Computed values

formula; space group; case; functional; remark; result
RuFeAl2; Fm-3m, no. 225; Pb(Al) defect, substituted fraction x = 1/16; MS-B86bl; doubtful: the cells may be in different spin or electronic states, so their differences needn't come from the stated change; "D(E) averaged from about 0.4 eV below to about 0.4 eV above EF 0.511 states/eV per atom; spin polarization ratio near the Fermi energy -54.68 %; net μ_spin per cell 10.13 Bohr magnetons; highest spin magnetic moment among all atomic sites 1.489 Bohr magnetons"
cobalt phosphosulphide; Pmn2_1, no. 31; neutral S(P) defect, 24-atom supercell, referenced to the pure elements; r2SCAN meta-GGA; -; formation energy E_f 0.8 eV
LiSrP (11-20) surface; P-6m2, no. 187; 6.4-Å-thick slab; r2SCAN+D4+SOC; -; specific surface energy 1.1 J m⁻²
Hf3Si; I-4, no. 82; -; GGA-PBEsol; -; computed band gap 0.0 eV
orthorhombic copper metagermanate; Pmma, no. 51; vanadium incorporated on the Ge sublattice, substituted fraction x = 1/8; DFT-LDA; "not the ground state; doubtful"; "net μ_spin per cell 0.000 Bohr magnetons; highest spin magnetic moment among all atomic sites 0.000 Bohr magnetons"
Zr7TiO4; P3m1; -; r2SCAN meta-GGA; -; computed band gap 0.0 eV
Sn2Si3; Cm; neutral Si vacancy (site 2 of 6), 30-atom cell, Si-rich; r2SCAN+SOC; doubtful: it includes the strain energy of another functional's geometry; formation energy E_f 1.5 eV
Ga2Al2P3As (11-20) surface; P3m1, no. 156; 5.8-Å-thick slab; HISS+SOC; -; computed band gap 2.1 eV